Calculations on a Pt_Mo center in molybdenum carbide (Mo2C) in Pbcn with r2SCAN meta-GGA yield a Pt Bader charge of -0.40 e, a Pt magnetic moment of 0 Bohr magnetons, a relaxation volume ΔV_rel of 0.6 Å^3 and a nearest Pt–C separation of 2.11 Å. Calculations on the Ca_Al-Cu_i associate in alpha-Al2O3 in R-3c (charge +2, spin 1, about C1 symmetry, nucleus: O with 1 Cu at 1.87 Å, 3 Al at 1.88 to 2.10 Å and 1 Ca at 2.33 Å, 1.87 Å from the atom with the most spin) with r2SCAN on HSE06 geometries yield a ¹⁷O quadrupolar coupling constant C_Q of -3.81 MHz and a net unpaired spin inside the atomic Voronoi polyhedron of 0.193 electrons. Calculations on the B_Be-H_i associate in wurtzite BeO (charge 0, atom: O with 1 B at 1.52 Å and 3 Be at 1.67 to 1.73 Å, 1.5 Å from the defect) with HSE06 ΔSCF on r2SCAN geometries (remark: such values missed their lab check) yield an O 1s binding energy shift with respect to the pristine bulk of 0.78 eV. Calculations on the prereactive complex in the gas-phase abstraction reaction of Cl atoms with IrH(PF3)4 forming Ir(PF3)4 and HCl (doublet) with ωB97X-D3(BJ) yield an integrated spin density on the atoms of reactant 1 of 0.65. Calculations on cleavage on the (110) plane of NiGa in Pm-3m (cut between atomic planes 2.03 Å apart, with Ni and Ga outermost on both sides) with r2SCAN meta-GGA yield a decohesion stress at 0.15 Å opening without atomic relaxation of 12.9 GPa, a decohesion stress at 0.3 Å opening without atomic relaxation of 19.0 GPa, a decohesion stress at 0.45 Å opening without atomic relaxation of 20.6 GPa, a decohesion stress at 0.6 Å opening without atomic relaxation of 19.9 GPa, a decohesion stress at 0.8 Å opening without atomic relaxation of 17.5 GPa and a decohesion stress at 1.05 Å opening without atomic relaxation of 14.2 GPa. Calculations on the etch step (*C)3CH + H2O(g) → (*C)2CH(OH) + *CH (H2O breaking the C-C back bond) on 1 ML H on diamond(111), i.e. one H atom per top-layer C atom (0.88 nm² cell) with HSE06-D3(BJ)//r2SCAN+rVV10 (remark: its k-points omit Γ, so the gap may be too wide) yield a computed E_gap (thin slab, incl. surface states, before reaction) of 3.75 eV, a highest occupied level of the slab relative to the vacuum level before reaction of -4.41 eV, a vacuum-referenced lowest unoccupied eigenvalue of the slab prior to the step of -0.66 eV, a computed thin-slab energy gap at the reaction saddle point, taking surface states into account of 3.39 eV and a computed HOMO–LUMO gap of the thin slab with the reaction products adsorbed, including surface states of 3.80 eV. Calculations on the recoil ejection of HfCl4 from the surface of surface of amorphous HfO2, initially bare, with 7.5 HCl per nm² added (kick along the outward normal to the group HfCl4 as a whole with ligands that it shared with its neighbours, which has 2 Hf-Cl and 2 Cl-Hf bonds to the surface and whose Hf lies 2.09 Å below the highest atom, 1.19 nm² cell at 0 K) with r2SCAN meta-GGA (remark: a learned potential made the glass) yield a mean length of its Hf-Cl bonds to the surface before the kick of 2.54 Å, a mean length of its Cl-Hf bonds to the surface before the kick of 2.75 Å, a mean Hf-Cl bond length within the group before the kick of 2.42 Å, a net Bader charge on the group before the kick of -0.13 e, a Bader charge on the kicked Hf atom before the kick of 2.39 e and an avg. Bader charge (bonded Cl neighbors, pre-kick) of -0.67 e. With r2SCAN on HSE06 geometries, we obtain for La on Hf's site next to Ti on Hf's site in HfZrO4 in Pc (polar orthorhombic phase, Hf and Zr in alternate (001) planes, charge 0, spin 1/2, about C1 symmetry, nucleus: Zr with 7 O at 2.03 to 2.24 Å, 3.21 Å from the atom with the most spin) (remark: a lower, rearranged state exists) a net unpaired spin inside the atomic Voronoi polyhedron of -0.004 electrons. With PBEsol on HSE06 geometries, we obtain for a vacancy of O next to interstitial H in ZrSiO4 in I41/amd (charge 0, spin 1/2, about Cs symmetry, nucleus: Si with 1 H at 1.47 Å and 3 O at 1.61 to 1.62 Å, 3.2 Å from the atom with the most spin) (remark: this charge is never the stable one) a net unpaired spin inside the atomic Voronoi polyhedron of 0.043 electrons. With rev-vdW-DF2, we obtain for adsorbed ZnF2 on Pt(111) (remark: this method missed its lab check on binding energies) an adsorption Gibbs free energy ΔG_ads(T, p) at T = 200 °C and p = 10 Pa, harmonic approximation of -0.01 eV, an adsorption Gibbs free energy ΔG_ads(T, p) at T = 300 °C and p = 10 Pa, harmonic approximation of 0.21 eV and an adsorption Gibbs free energy ΔG_ads(T, p) at T = 400 °C and p = 10 Pa, harmonic approximation of 0.42 eV. Calculations on Na/In co-substituted wurtzite ZnO with cation-site fractions of 4.17% Na and 4.17% In (stress-free, one quasi-random Zn44Na2In2O48 cell, uniform polarization reversal through the layered hexagonal structure) with r2SCAN+rVV10 (remark: not checked against measurements) yield a ferroelectric switching barrier of 84.4 meV per formula unit, an energy offset of the reversed-polarization state from the starting state, without dopant migration of 3.3 meV per formula unit and a spontaneous polarisation along c, taken as half the switched charge of 82.9 μC/cm². With r2SCAN meta-GGA, we obtain for Be on Ga's site next to Li on Ga's site in β-Ga2O3 in C2/m (in its lowest form at each charge) (remark: the supercell may bias an open shell's anisotropy; not checked against measurements) a dE_f/dε_∥ ((001) biaxial strain, tension positive, charge state -2, E_F = E_VBM) of 6 meV/% and a strain coefficient of the formation energy for uniaxial stress along [100], tension positive, charge state q = -2, E_F = VBM of -22 meV/%. Calculations on a Ga atom (with a share of the trapped electrons; neighbours O at 1.87, 1.97 and 2.02 Å; nearest metal Ga at 2.54 Å; 1.38 Å from the defect) at an O vacancy holding one H (charge -1; as H on metal; the missing O was bonded to 2 Ga and 1 Zn; nearest metals Ga at 1.4 Å, Ga at 1.8 Å, Zn at 2.8 Å, Ga at 3.2 Å and Ga at 3.3 Å) in amorphous ternary oxide containing gallium and zinc in a mole ratio of 5 to 1 with HSE06 ΔSCF on r2SCAN geometries (remark: not checked against measurements; a learned potential made the glass; metals trap two of the electrons; without the cell's charged background, about 0.2 eV higher per unit of positive charge) yield a Ga 2p core-level binding energy shift relative to the Ga average in the defect-free film of -0.22 eV. With harmonic transition-state theory on r2SCAN+rVV10//rev-vdW-DF2, we obtain for the loss of one H atom from adsorbed SiHCH3 to the Si/Ti-terminated Ti5Si3(0001) surface, leaving SiCH3* and H* (remark: the same calculation in rev-vdW-DF2 missed its lab check on barriers; run without spin, with rev-vdW-DF2's change with spin added; the program warned about an electronic state; the barrier may be too low, as DFT didn't follow the whole path) a log10 of the forward rate constant in s⁻¹ at 200 °C of 10.8, a log10 of the forward rate constant in s⁻¹ at 300 °C of 11.4, a log10 of the forward rate constant in s⁻¹ at 400 °C of 11.9 and a common logarithm of the rate constant of the back reaction in s⁻¹ per site, at 300 °C and unit coverages of 3.6. Calculations on the band of the antisymmetric C-H stretch of CH3 bonded to Si (2 modes per cell) at the reacting site after the step SiMe3(NMe2) → SiMe3* + NMe2* on uncovered (110) face of molybdenum (1.1 nm² cell) with DFT (PBEsol) (remark: not checked against measurements; the product may have lower forms) yield an absolute IR intensity A per cell (E-field perpendicular to the surface) of 3.4 km/mol. Calculations on ClF3/hexagonal La2O3(0001) (clean) (coverage 0.83 per nm², intact) with ωB97M-V//r2SCAN+rVV10 (remark: not checked against measurements; at best metastable, as a reacted form is lower in r2SCAN+rVV10) yield an adsorbate binding energy E_b (more negative = stronger binding) of -1.43 eV. Calculations on Ni on Al's site in rhombohedral LaAlO3 in R-3c (net spin 0 μB at charge +1 and 1 μB at charge 0) with r2SCAN meta-GGA (remark: such values missed their lab check) yield a reorganisation energy λ for q = +1, starting at the q = 0 equilibrium geometry of 0.93 eV, a HR factor, q = +1, starting at the q = 0 geometry of 20, an effective phonon energy at charge +1, +1/0 configuration coordinate of 38 meV, a reorganisation energy λ for q = 0, starting at the q = +1 equilibrium geometry of 1.04 eV, a HR factor, q = 0, starting at the q = +1 geometry of 22 and an effective phonon energy at charge 0, +1/0 configuration coordinate of 40 meV. Calculations on Cp adsorbed on Al-terminated D023-ZrAl3(110) with rev-vdW-DF2 yield a closest C(ads)–Al(surf) contact of 2.23 Å and a longest carbon-carbon bond length in the adsorbate of 1.47 Å. With LAK on r2SCAN geometries, we obtain for an O atom (bonded to 2 Ga and 1 Zn; 2.88 Å from the defect) at an O vacancy holding one H (charge -1; as H on metal; the missing O was bonded to 1 Ga and 3 Zn; nearest metals Ga at 1.6 Å, Zn at 1.8 Å, Zn at 2.1 Å, Zn at 2.7 Å and Ga at 3.2 Å) in amorphous ternary oxide containing gallium and zinc in a mole ratio of 1 to 5 (remark: such values missed their lab check; a learned potential made the glass; metals trap two of the electrons, and in HSE06 such forms are almost never as stable as charge +1) a ¹⁷O quadrupole coupling constant (C_Q) of 5.57 MHz. With transition-state theory on r2SCAN+rVV10, we obtain for the reaction Ge2H6(g) + H* → GeH3* + GeH4(g) (exchange with a surface group; the molecule's Ge atom gives one of its own H atoms to the leaving group, and takes the surface's) at a surface Si atom that is rebonded to a step on H-passivated Si(001)-(2×1) with rebonded SB step edges (4.73 nm² cell) (remark: not checked against measurements) a log₁₀ of the first-order rate constant for reaction from the adsorbed state, in s⁻¹, at 800 °C of 6.5 and a log₁₀ of the first-order rate constant for reaction from the adsorbed state, in s⁻¹, at 1000 °C of 7.6. With G0W0@ωB97X-D3(BJ)//ωB97X-D3(BJ), we obtain for gaseous Al(OiPr)3 (name: triisopropoxoaluminium) (remark: not checked against measurements) an ionisation energy of occupied level 2, counted from the highest, degenerate levels grouped of 10.7 eV, an ionisation energy of occupied level 3, counted from the highest, degenerate levels grouped of 10.8 eV, an ionisation energy of occupied level 4, counted from the highest, degenerate levels grouped of 12.8 eV, an ionisation energy of occupied level 5, counted from the highest, degenerate levels grouped of 13.0 eV, an ionisation energy of occupied level 6, counted from the highest, degenerate levels grouped of 13.6 eV and an ionisation energy of occupied level 7, counted from the highest, degenerate levels grouped of 13.8 eV. Calculations on Si-site Mg impurity at the basal 90° Shockley partial dislocation with C core in SiC in P63mc (4H polytype, Burgers vector 1/3⟨1-100⟩, line along ⟨11-20⟩, glide plane (0001), core structure: glide set, with the single-period reconstruction, one defect per 12.3 Å of line) with dielectric-dependent r2SCAN hybrid on r2SCAN geometries (remark: the same calculation in r2SCAN missed its lab check in Si) yield a defect–dislocation binding energy at midgap E_F, q = -1 at the core and q = -2 in the bulk, positive for attraction of 1.01 eV. Calculations on a Zn atom (bonded to 4 O; 2.46 Å from the defect) at an O vacancy holding one H (charge +1; as H on metal; the missing O was bonded to 4 Zn; nearest metals Zn at 1.9 Å, Zn at 1.9 Å, Zn at 2.0 Å, Zn at 2.5 Å and Zn at 3.5 Å) in amorphous ternary oxide containing indium and zinc in a mole ratio of 1 to 2 with HSE06 on r2SCAN geometries (remark: such values missed their lab check; a learned potential made the glass) yield a ⁶⁷Zn NMR quadrupolar coupling parameter C_Q of -18.9 MHz. Calculations on the reaction Hf-O + CH3OH → Hf-OCH3 + H-O of one molecule with one Hf-O bond in a-HfSiO4 (at one 1.98 Å bond picked for a low transition state, with the attacked Hf bonded to 6 O, and the leaving O to 1 Si and 1 Hf at an angle of 142° to the bond, in the product) with r2SCAN+rVV10 (remark: a learned potential made the glass; other bonds change too; the attacked bond doesn't fully break) yield an attacked-Hf Bader charge of 2.67 e, an AIM charge on the departing oxygen atom of -1.48 e, a Bader charge of the oxygen from the molecule of -1.23 e and a Bader charge on the transferred H atom of 0.68 e. Calculations on a Ga atom (bonded to 4 O at 1.81 to 1.91 Å) in amorphous In-Ga-Zn-O (In:Ga:Zn = 1:2:1) (defect-free, quenched sample 5) with LAK on r2SCAN geometries (remark: such values missed their lab check; a learned potential made the glass) yield a ⁷¹Ga quadrupolar coupling constant C_Q of 12.1 MHz. With harmonic transition-state theory on optB88-vdW//rev-vdW-DF2, we obtain for Ir(CH2CHCH2)3(ads) → Ir(CH2CHCH2)2(ads) + CH2CHCH2(ads) on O-covered Ir(111), initial O coverage 7.4 atoms nm⁻² (1.61 nm² cell) (remark: the same calculation in rev-vdW-DF2 missed its lab check on clean surfaces' barriers; any barrier to entering the layer is left out; may be too fast, as any rise to the separated fragments isn't counted) a log10(reaction probability per collision from the gas) at 300 °C, site blocking by the layer ignored of 0.0. Calculations on a Co_Ga center in alpha-GaN (charge +2, no free-carrier scattering, 1e20 defects/cm³) with HSE06 (partly with r2SCAN force constants) + T-matrix and Boltzmann transport (remark: the same calculation in r2SCAN missed its lab check on dopants that give free carriers; the defect's scattering is probably a little low; the change in the bonds probably reaches beyond the atoms calculated; from a small supercell, whose images affect the defect strongly) yield an average inverse relaxation time for phonon-defect scattering at 1 THz of 0.010 ns⁻¹, an average inverse relaxation time for phonon-defect scattering at 1.5 THz of 0.066 ns⁻¹, an average inverse relaxation time for phonon-defect scattering at 2 THz of 0.27 ns⁻¹, an average inverse relaxation time for phonon-defect scattering at 3 THz of 2.2 ns⁻¹, an average inverse relaxation time for phonon-defect scattering at 4 THz of 11 ns⁻¹ and an average inverse relaxation time for phonon-defect scattering at 6 THz of 57 ns⁻¹. Calculations on nitrogen interstitial near the heterointerface of an amorphous Al2O3 film on amorphous InGaZnO4 (1.1 Å into the amorphous InGaZnO4 from interface 1, bonded to 1 Ga + 2 O at charge +3, bonded to 1 Al + 1 Ga + 1 O + 1 Zn at charge -1) with TASK (remark: one site in one model; shallow levels aren't counted; a more oxidized form may be more stable) yield a q(E_F = E_VBM), a-InGaZnO4 of 3 e and a stable defect charge for the Fermi level at the bottom of the conduction band of amorphous InGaZnO4 of -1 e. Calculations on hydrolysis of the Zn–Se bond in the ZnSe cluster model Zn(OH)(H2O)2-SeH by H2O in aqueous solution (3 further explicit waters, in pure water, hydrolysis) with B3LYP-D4/C-PCM (remark: this method missed its lab check; the metal has fewer neighbors than in many solids, so may react far more easily than its film; the metal may hold too few waters; ωB97M-V's barriers on metals are below measured ones) yield a ΔG at 25 °C from the lower to the upper of the two points defining the ωB97M-V barrier of 56.8 kJ mol⁻¹. Calculations on interstitial P in Ga7AlAs8 in F-43m (an ordered alloy) with HSE06 hybrid DFT (remark: a lower state may be missing; a charge may not be stable; this method missed its lab check on levels) yield a zero-phonon line energy E_ZPL for capture of a hole by the defect with charge 0 of 0.81 eV and a lattice relaxation energy for hole capture by the 0 charge state of 0.69 eV. Calculations on a Pt_In center in zinc-blende InP (charge +1, spin 1, about Cs symmetry, nucleus: P with 1 Pt at 2.32 Å and 3 In at 2.61 to 2.64 Å, 2.32 Å from the atom with the most spin) with HSE06 hybrid DFT (remark: the ground state is unsure) yield a net unpaired spin inside the atomic Voronoi polyhedron of 0.102 electrons, a l = 0 projected spin population in the atom's PAW sphere of 0.002 electrons, a p-projected spin magnetization within the atom's PAW sphere of 0.040 electrons and a d-orbital spin population in the atom's PAW sphere of 0.007 electrons. Calculations on an individual zirconium adatom on the surface of monolayer 1T-HfS2 with transition-state theory on PBEsol with r2SCAN+rVV10's prefactor (remark: the same calculation in r2SCAN+rVV10 missed its lab check on barriers) yield an adatom hop rate per path along the easy diffusion direction at 25 °C of 2.7e-06 s⁻¹, an adatom hop rate per path along the easy diffusion direction at 100 °C of 0.012 s⁻¹, an adatom hop rate per path along the easy diffusion direction at 250 °C of 180 s⁻¹ and an adatom hop rate per path along the easy diffusion direction at 400 °C of 37000 s⁻¹.